First-principles data

Sr2CeMnO6 (space group P21/c) by r²SCAN → mean atomic volume 13.4 Å^3/atom
ZrNbC2 (space group R-3m) by r2SCAN+rVV10 → bulk modulus B0 275 GPa
MgHfO3 (space group R3c), (10-14) surface by r2SCAN+rVV10 (remark: may be polar) → surface energy σ 2.12 J/m²
ZrTi2O6 (space group P1) by a fit to the RPA's screening (on r2SCAN's bands) → screening parameter 1.44 Å⁻¹